Simulation summary

rhombohedral Co7Y2 in R-3m by r²SCAN => Fermi-level DOS projected onto Y 4d orbitals (per eV per Y atom) 0.42, Fermi-level DOS projected onto Co 3d orbitals (per eV per Co atom) 0.68
cubic VZrBa2S6 in Fm-3m by r²SCAN => Fermi-level DOS projected onto Ba 5d orbitals (per eV per Ba atom) 0.038, Fermi-level DOS projected onto Zr 4d orbitals (per eV per Zr atom) 0.045, Fermi-level DOS projected onto V 3d orbitals (per eV per V atom) 0.67, Fermi-level DOS projected onto S 3p orbitals (per eV per S atom) 0.32
CoPt5 in Cmmm by r²SCAN => Fermi-level DOS projected onto Co 3d orbitals (per eV per Co atom) 0.68, Fermi-level DOS projected onto Pt 5d orbitals (per eV per Pt atom) 0.94
orthorhombic Mg2Sr2Ba in Cmcm by r²SCAN => Fermi-level DOS projected onto Ba 5d orbitals (per eV per Ba atom) 0.74, Fermi-level DOS projected onto Sr 4d orbitals (per eV per Sr atom) 0.67